HCN(a) → CH(a) + N(a) on the Ru(10-15) facet was studied in harmonic transition-state theory on rev-vdW-DF2 (remark: this method missed its lab check on barriers), where its log10 of the forward rate constant in s⁻¹ (200 °C) equals 4.0, its log10 of the forward rate constant in s⁻¹ (300 °C) equals 5.6, its log10 of the forward rate constant in s⁻¹ (400 °C) equals 6.7, its log10 of the backward rate constant in s⁻¹ (300 °C, per site at unit coverages) equals 1.4 and its log10 of the reaction probability per collision from the gas (300 °C) equals 0.0.